First-principles data

At the LAK on r2SCAN geometries level, a Zn atom (bonded to 5 O; 2.92 Å from the defect) at an O vacancy holding one H (charge -1; as H on metal; the missing O was bonded to 2 In, 1 Ga and 1 Zn; nearest metals In at 1.3 Å, In at 2.1 Å, Ga at 2.3 Å, Zn at 2.7 Å and Ga at 3.4 Å) in amorphous phase of InGaZnO₄ (3 K/ps quench) (remark: such values missed their lab check; a learned potential made the glass; metals trap two of the electrons, and in HSE06 such forms are almost never as stable as charge +1) shows a quadrupole coupling C_Q of ⁶⁷Zn of -26.8 MHz.